First-principles data

[r²SCAN] fluorite-type Al2Cu [Fm-3m], (100) surface, top layer 2 Al, then Cu and, on the other side, top layer Cu, then 2 Al: mean specific surface energy = 1.76 J/m2, mean tensile surface stress τ (in-plane average) = 0.6 N/m
[DD-RSH-CAM] Sr2ZnP2 [Ibam], Zn on P's site (remark: further charges may be stable): triple donor level (3+/2+) above Ev = 0.21 eV, triple donor level (3+/2+) below Ec = 1.41 eV, double donor level (2+/+) above Ev = 0.57 eV, double donor level (2+/+) below Ec = 1.05 eV, donor level (+/0) above Ev = 1.09 eV, donor level (+/0) below Ec = 0.53 eV
[r2SCAN+rVV10 with HSE06 band edges] Mo2S4Se2W [P3m1], sulfur vacancy (V_{S}), 1b position, fractional coordinates 1/3, 2/3, 0.42: unpaired-electron count n_unp at a net charge of 0 = 0.00, unpaired-electron count n_unp at a net charge of -1 = 1
[HSE06] AgF3Mg [R-3c], (01-12) surface, top layer AgF, then F, from the bulk band edges: ionization potential = 7.5 eV
[r²SCAN] rutile O2Ti [P4_2/mnm], magnesium-magnesium pair (Mg_{Ti}–Mg_{Ti}) (remark: sensitive to the host's soft mode; Mg_Ti–Mg_Ti(-4) may not be converged): metastable transition level (3−/4−) above Ev = -0.28 eV
[r²SCAN] As4Sc8Se3 [C2/m], (110) surface, top layer Sc (out of 4 Sc), then As2Se, 4 Sc and As2Se2: E_vac − EF = 2.5 eV
[r2SCAN+rVV10] ordered GeSe0.5S0.5 [P2_1/m], neutral selenium vacancy (V_{Se}), Se-rich growth conditions: formation energy = 2.4 eV
[r²SCAN] La3NOSe2 [C2/m], (20-1) surface, top layer O, then La: surface relaxation Δz of the outer O atoms (relative to the slab center, outward positive) = -0.29 Å
[r²SCAN] Al5C3N [P6_3mc], hole self-trapping (remark: no self-trapped carrier was found): self-trapping energy EST = 0.00 eV
[r²SCAN] CaO5Sn2 [P-1], neutral tin vacancy (V_{Sn}), Wyckoff 2i, x = 0.37, y = 0.74, z = 0.76, tin-rich growth: change in net magnetisation = 0.0 μ_B
[r2SCAN+rVV10 with HSE06 band edges] InSbSe [Pm], hydrogen in an interstitial position (H_{i}): no-phonon line energy for electron trapping by the defect in charge state 0 = 0.84 eV, structural relaxation energy after a defect of charge 0 captures an electron = 0.62 eV
[r²SCAN] W2NiB2 [Immm], (112) surface, ending in B over W: E_vac − EF = 5.0 eV
[HSE06] SiTe2 [I-42d], (001) surface, top layer 2 Te, then Si, from the bulk band edges: ionization potential = 5.6 eV
[r2SCAN with HSE06 band edges] As3Hf2NaO12 [R-3c], hydrogen in an interstitial position (H_{i}): emission FWHM at 300 K for hole capture in charge state -1 = 0.79 eV
[r2SCAN+U] Ba4Mn3O10 [Cmce]: E above hull = 0.0 meV atom⁻¹, density ρ = 6.08 g/cm3
[r²SCAN] monoclinic HfO2 [P2_1/c], aluminum-sulfur pair (Al_{Hf}–S_{O}) (remark: the host may rearrange around Al_Hf–S_O(+5); Al_Hf–S_O(+5) may not be converged; a level of Al_Hf–S_O may be missing): metastable transition level (5+/4+) above Ev = 0.55 eV